LaRh2Al2 in I4/mmm by r²SCAN → resistivity times mean free path along worst axis 18.2 ×10⁻¹⁶ Ω m²
orthorhombic NbTiSi in Pnma, orthorhombic by r²SCAN → resistivity times mean free path along worst axis 25.4 ×10⁻¹⁶ Ω m²
orthorhombic Rh₂FeV₃ in Cmmm, orthorhombic by r²SCAN → resistivity times mean free path along worst axis 24.7 ×10⁻¹⁶ Ω m²
monoclinic In₃Cu₇La₂ in P2/m, monoclinic by r²SCAN → resistivity times mean free path along worst axis 18.4 ×10⁻¹⁶ Ω m²
orthorhombic CuRhNi₆ in Fmmm, orthorhombic by r²SCAN → resistivity times mean free path along worst axis 9.34 ×10⁻¹⁶ Ω m², spin polarisation of current 50 %
Rb2IrNb3O12 in R-3m by r²SCAN → resistivity times mean free path along worst axis 141 ×10⁻¹⁶ Ω m², spin polarisation of current 100 %
triclinic Al₃W₂Ge in P1, triclinic by r²SCAN → resistivity times mean free path along worst axis 42.8 ×10⁻¹⁶ Ω m²
monoclinic InY₃Te in P2₁/m, monoclinic by r²SCAN+rVV10 → resistivity times mean free path along worst axis 68.3 ×10⁻¹⁶ Ω m²
monoclinic W₃CaO₉ in P2₁/m, monoclinic by r²SCAN+U → resistivity times mean free path along worst axis 298 ×10⁻¹⁶ Ω m², spin polarisation of current 100 %
tetragonal AgCuZr₂ in P4mm, tetragonal by r²SCAN → resistivity times mean free path along worst axis 15.2 ×10⁻¹⁶ Ω m²
tetragonal Eu₄KF₁₀ in I4/m, tetragonal by r²SCAN → resistivity times mean free path along worst axis 165 ×10⁻¹⁶ Ω m², spin polarisation of current 100 %
tetragonal Ni₄SrSi₄ in P4₂/nmc, tetragonal by r²SCAN → resistivity times mean free path along worst axis 24.5 ×10⁻¹⁶ Ω m²